Calculated properties

## gallium arsenide (GaAs) [F-43m], ordered alloy formed by replacing 1 out of every 8 As atoms with Si, electrically neutral F-43m cell of Ga8As7Si, shear loading along [11-2] on (111), fully relaxed apart from the imposed shear
r2SCAN results
strain normal to the shear plane at 42% shear strain: -1.6 %